First-principles data

| formula | space group | system | theory | remark | result |
|---|---|---|---|---|---|
| hexagonal molybdenum nickel phosphide (MoNiP) | P-62m, #189 | DFT-r2SCAN optimised crystal structure | PBEsol + Boltzmann transport with a constant mean free path | the same calculation in r2SCAN missed its lab check | ordinary Hall effect (OHE) coefficient in a weak a-axis magnetic field at 295 K (negative for electrons) -4.92 ×10⁻¹⁰ m³/C; normal Hall coefficient at 295 K in a weak magnetic field parallel to c (negative for n-type conduction) -5.90 ×10⁻¹⁰ m³/C; ordinary RH at 295 K (low-field limit, directional average, negative if electron-like) -5.25 ×10⁻¹⁰ m³/C |
| orthorhombic zirconium diphosphide (ZrP2) | Pnma, #62 | relaxed using the r2SCAN functional, b the shortest axis and c the longest | LAK + Boltzmann transport with a constant mean free path | the same calculation in r2SCAN missed its lab check; the mean Hall coefficient's sign depends on the scattering that is assumed; so anisotropic that a polycrystal's value can lie far from the mean | ordinary Hall effect (OHE) coefficient in a weak a-axis magnetic field at 295 K (negative for electrons) 24.4 ×10⁻¹⁰ m³/C; ordinary Hall coefficient R0 at 295 K in a weak field parallel to b (negative for electron-like carriers) -35.2 ×10⁻¹⁰ m³/C; normal Hall coefficient at 295 K in a weak magnetic field parallel to c (negative for n-type conduction) 2.35 ×10⁻¹⁰ m³/C; ordinary RH at 295 K (low-field limit, directional average, negative if electron-like) -2.82 ×10⁻¹⁰ m³/C |
| tetragonal lanthanum ruthenium germanide (LaRu2Ge2) | I4/mmm, #139 | DFT-r2SCAN optimised crystal structure | PBEsol + Boltzmann transport with a constant mean free path | the same calculation in r2SCAN missed its lab check; so anisotropic that a polycrystal's value can lie far from the mean | ordinary Hall effect (OHE) coefficient in a weak a-axis magnetic field at 295 K (negative for electrons) 2.24 ×10⁻¹⁰ m³/C; normal Hall coefficient at 295 K in a weak magnetic field parallel to c (negative for n-type conduction) 3.66 ×10⁻¹⁰ m³/C; ordinary RH at 295 K (low-field limit, directional average, negative if electron-like) 2.71 ×10⁻¹⁰ m³/C |
| orthorhombic YZn3 intermetallic | Pnma, #62 | relaxed using the r2SCAN functional, b the shortest axis and c the longest | HSE06 + Boltzmann transport with a constant relaxation time | the same calculation in r2SCAN missed its lab check on Hall coefficients for a constant mean free path | ordinary Hall effect (OHE) coefficient in a weak a-axis magnetic field at 295 K (negative for electrons) 5.75 ×10⁻¹⁰ m³/C; ordinary Hall coefficient R0 at 295 K in a weak field parallel to b (negative for electron-like carriers) 0.422 ×10⁻¹⁰ m³/C; normal Hall coefficient at 295 K in a weak magnetic field parallel to c (negative for n-type conduction) 4.79 ×10⁻¹⁰ m³/C; ordinary RH at 295 K (low-field limit, directional average, negative if electron-like) 3.66 ×10⁻¹⁰ m³/C |
| hexagonal LaZn5 intermetallic | P6/mmm, #191 | DFT-r2SCAN optimised crystal structure | r2SCAN + Boltzmann transport with a constant relaxation time | this method missed its lab check on Hall coefficients for a constant mean free path | ordinary Hall effect (OHE) coefficient in a weak a-axis magnetic field at 295 K (negative for electrons) 3.81 ×10⁻¹⁰ m³/C; normal Hall coefficient at 295 K in a weak magnetic field parallel to c (negative for n-type conduction) 8.63 ×10⁻¹⁰ m³/C; ordinary RH at 295 K (low-field limit, directional average, negative if electron-like) 5.41 ×10⁻¹⁰ m³/C |
| rhombohedral Y2Zn17 intermetallic | R-3m, #166 | DFT-r2SCAN optimised crystal structure | HSE06 + Boltzmann transport with a constant mean free path | the same calculation in r2SCAN missed its lab check; the mean Hall coefficient's sign depends on the scattering that is assumed; may not be converged | ordinary Hall effect (OHE) coefficient in a weak a-axis magnetic field at 295 K (negative for electrons) 0.544 ×10⁻¹⁰ m³/C; normal Hall coefficient at 295 K in a weak magnetic field parallel to c (negative for n-type conduction) 2.05 ×10⁻¹⁰ m³/C; ordinary RH at 295 K (low-field limit, directional average, negative if electron-like) 1.05 ×10⁻¹⁰ m³/C |
| tetragonal LaPd2Al2 intermetallic | P4/nmm, #129 | DFT-r2SCAN optimised crystal structure | r2SCAN + Boltzmann transport with a constant relaxation time | this method missed its lab check on Hall coefficients for a constant mean free path; the mean Hall coefficient's sign depends on the scattering that is assumed; so anisotropic that a polycrystal's value can lie far from the mean | ordinary Hall effect (OHE) coefficient in a weak a-axis magnetic field at 295 K (negative for electrons) 0.594 ×10⁻¹⁰ m³/C; normal Hall coefficient at 295 K in a weak magnetic field parallel to c (negative for n-type conduction) 1.72 ×10⁻¹⁰ m³/C; ordinary RH at 295 K (low-field limit, directional average, negative if electron-like) 0.970 ×10⁻¹⁰ m³/C |
| orthorhombic La3Os intermetallic | Pnma, #62 | structure optimized with r2SCAN, axes chosen so that b > a > c | HSE06 + Boltzmann transport with a constant mean free path | the same calculation in r2SCAN missed its lab check | ordinary Hall effect (OHE) coefficient in a weak a-axis magnetic field at 295 K (negative for electrons) -0.666 ×10⁻¹⁰ m³/C; ordinary Hall coefficient R0 at 295 K in a weak field parallel to b (negative for electron-like carriers) -6.64 ×10⁻¹⁰ m³/C; normal Hall coefficient at 295 K in a weak magnetic field parallel to c (negative for n-type conduction) -0.686 ×10⁻¹⁰ m³/C; ordinary RH at 295 K (low-field limit, directional average, negative if electron-like) -2.67 ×10⁻¹⁰ m³/C |
| Cu2Cd Laves phase | P63/mmc | r2SCAN structure | PBEsol + Boltzmann transport with a constant mean free path | the same calculation in r2SCAN missed its lab check | ordinary Hall effect (OHE) coefficient in a weak a-axis magnetic field at 295 K (negative for electrons) -0.610 ×10⁻¹⁰ m³/C; normal Hall coefficient at 295 K in a weak magnetic field parallel to c (negative for n-type conduction) -0.795 ×10⁻¹⁰ m³/C; ordinary RH at 295 K (low-field limit, directional average, negative if electron-like) -0.672 ×10⁻¹⁰ m³/C |
| orthorhombic sodium palladium hydride (NaPd3H2) | Cmmm, #65 | structure optimized with r2SCAN, axes chosen so that b > a > c | r2SCAN + spin-orbit coupling + Boltzmann transport with a constant mean free path | the same calculation in r2SCAN missed its lab check; the mean Hall coefficient's sign depends on the scattering that is assumed; so anisotropic that a polycrystal's value can lie far from the mean | ordinary Hall effect (OHE) coefficient in a weak a-axis magnetic field at 295 K (negative for electrons) 0.167 ×10⁻¹⁰ m³/C; ordinary Hall coefficient R0 at 295 K in a weak field parallel to b (negative for electron-like carriers) 0.363 ×10⁻¹⁰ m³/C; normal Hall coefficient at 295 K in a weak magnetic field parallel to c (negative for n-type conduction) 0.252 ×10⁻¹⁰ m³/C; ordinary RH at 295 K (low-field limit, directional average, negative if electron-like) 0.261 ×10⁻¹⁰ m³/C |
| NiPd2Te2 | Ibam | r2SCAN structure, axes c < a < b | r2SCAN + spin-orbit coupling + Boltzmann transport with a constant mean free path | the same calculation in r2SCAN missed its lab check; the mean Hall coefficient's sign depends on the scattering that is assumed | ordinary Hall effect (OHE) coefficient in a weak a-axis magnetic field at 295 K (negative for electrons) 2.35 ×10⁻¹⁰ m³/C; ordinary Hall coefficient R0 at 295 K in a weak field parallel to b (negative for electron-like carriers) -3.93 ×10⁻¹⁰ m³/C; normal Hall coefficient at 295 K in a weak magnetic field parallel to c (negative for n-type conduction) -1.58 ×10⁻¹⁰ m³/C; ordinary RH at 295 K (low-field limit, directional average, negative if electron-like) -1.05 ×10⁻¹⁰ m³/C |
| tetragonal TaRu intermetallic | P4/mmm, #123 | DFT-r2SCAN optimised crystal structure | r2SCAN + Boltzmann transport with a constant mean free path | this method missed its lab check; the lattice has imaginary phonons at 295 K in one or more functionals; the mean Hall coefficient's sign depends on the scattering that is assumed | ordinary Hall effect (OHE) coefficient in a weak a-axis magnetic field at 295 K (negative for electrons) -0.355 ×10⁻¹⁰ m³/C; normal Hall coefficient at 295 K in a weak magnetic field parallel to c (negative for n-type conduction) -0.916 ×10⁻¹⁰ m³/C; ordinary RH at 295 K (low-field limit, directional average, negative if electron-like) -0.542 ×10⁻¹⁰ m³/C |
| gamma-CuTi | - | DFT-r2SCAN optimised crystal structure | HSE06 + Boltzmann transport with a constant mean free path | the same calculation in r2SCAN missed its lab check; a component's sign depends on the scattering that is assumed | ordinary Hall effect (OHE) coefficient in a weak a-axis magnetic field at 295 K (negative for electrons) 0.251 ×10⁻¹⁰ m³/C; normal Hall coefficient at 295 K in a weak magnetic field parallel to c (negative for n-type conduction) 0.500 ×10⁻¹⁰ m³/C; ordinary RH at 295 K (low-field limit, directional average, negative if electron-like) 0.334 ×10⁻¹⁰ m³/C |
| rhombohedral copper sulfide (Cu9S5) | R-3m, #166 | DFT-r2SCAN optimised crystal structure | LAK + Boltzmann transport with a constant relaxation time | the same calculation in r2SCAN missed its lab check on Hall coefficients for a constant mean free path; so anisotropic that a polycrystal's value can lie far from the mean | ordinary Hall effect (OHE) coefficient in a weak a-axis magnetic field at 295 K (negative for electrons) 8.86 ×10⁻¹⁰ m³/C; normal Hall coefficient at 295 K in a weak magnetic field parallel to c (negative for n-type conduction) 11.1 ×10⁻¹⁰ m³/C; ordinary RH at 295 K (low-field limit, directional average, negative if electron-like) 9.62 ×10⁻¹⁰ m³/C |
| Zr3As2 | Pnma | r2SCAN structure, axes b < c < a | r2SCAN + spin-orbit coupling + Boltzmann transport with a constant mean free path | the same calculation in r2SCAN missed its lab check; a component's sign depends on the scattering that is assumed | ordinary Hall effect (OHE) coefficient in a weak a-axis magnetic field at 295 K (negative for electrons) 1.04 ×10⁻¹⁰ m³/C; ordinary Hall coefficient R0 at 295 K in a weak field parallel to b (negative for electron-like carriers) -18.9 ×10⁻¹⁰ m³/C; normal Hall coefficient at 295 K in a weak magnetic field parallel to c (negative for n-type conduction) 5.64 ×10⁻¹⁰ m³/C; ordinary RH at 295 K (low-field limit, directional average, negative if electron-like) -4.08 ×10⁻¹⁰ m³/C |
| orthorhombic Lu6Ni2Ga intermetallic | Immm, #71 | relaxed using the r2SCAN functional, a the shortest axis and c the longest | LAK + Boltzmann transport with a constant relaxation time | the same calculation in r2SCAN missed its lab check on Hall coefficients for a constant mean free path; a component's sign depends on the scattering that is assumed | ordinary Hall effect (OHE) coefficient in a weak a-axis magnetic field at 295 K (negative for electrons) -0.826 ×10⁻¹⁰ m³/C; ordinary Hall coefficient R0 at 295 K in a weak field parallel to b (negative for electron-like carriers) 12.5 ×10⁻¹⁰ m³/C; normal Hall coefficient at 295 K in a weak magnetic field parallel to c (negative for n-type conduction) 7.70 ×10⁻¹⁰ m³/C; ordinary RH at 295 K (low-field limit, directional average, negative if electron-like) 6.45 ×10⁻¹⁰ m³/C |